Fe2Ni (I4/mmm), (110) surface, 3.5 Å film | PBEsol | density of states within about 0.2 eV of the Fermi level: 1.081 states/eV per atom | spin polarisation near the Fermi level: -64.50 % | largest spin moment on one atom: 2.795 μB